Simulation summary

C on O's site in bixbyite In2O3 (space group Ia-3) (net spin 1 μB at charge +3 and 0 μB at charge +2) was studied in hybrid DFT (HSE06) (remark: it has rearranged away from the named sites; a lower state was found; one charge is never the lowest (negative U)), where its ΔQ in the one-dimensional configuration coordinate diagram (+3/+2) equals 7.04 amu^½ Å and its largest shift in atomic position between the relaxed +3 and +2 charge states equals 0.58 Å.

The scandium-hydrogen pair (Sc<sub>Hf</sub>–H<sub>i</sub>) in ferroelectric orthorhombic hafnium(IV) oxide (charge -1, spin 1/2, about C1 symmetry, nucleus: Hf with 7 O at 2.04 to 2.26 Å, 2.6 Å from the atom with the most spin) was studied in hybrid DFT (HSE06) (remark: hardly checked against measurements for such a metal; this charge is never the stable one; the electron may be partly the host's own; the orbital term is left out, and may be large; the isotropic part lacks core polarization), where its smallest-magnitude principal value of the ¹⁷⁷Hf hyperfine tensor equals 3.82 MHz, its ¹⁷⁷Hf HFC principal value A<sub>ii</sub> (second largest in magnitude) equals 5.90 MHz and its hafnium-177 hyperfine interaction tensor eigenvalue farthest from zero equals 32.8 MHz.

A surface W atom (bonded to 10 W, and to C and Al of the adsorbate; 0.1 Å above the adsorbate-free surface's top heavy atom; one of 2 alike) beside intact adsorbed AlMe3 on pristine W(110) (at a coverage of 0.88/nm²) was studied in RPBE ΔSCF on r2SCAN+rVV10 geometries (remark: its lab check passed, but had no case like this; at best metastable, as a reacted form is lower), where its E<sub>B</sub>(W 4f7/2) (E<sub>F</sub> = 0, calibrated to one experimental line) equals 31.24 eV and its ΔE<sub>B</sub>(W 4f7/2) relative to the substrate line equals -0.15 eV.

A Ga atom (bonded to 6 O at 1.90 to 2.17 Å) in In-Ga-Zn oxide (amorphous, 3:1:1 metal atomic ratio) (quenched sample no. 5, free of defects) was studied in r2SCAN with semicore states (remark: such values missed their lab check; a learned potential made the glass), where its C_Q (e²qQ/h) of ⁷¹Ga equals 8.1 MHz.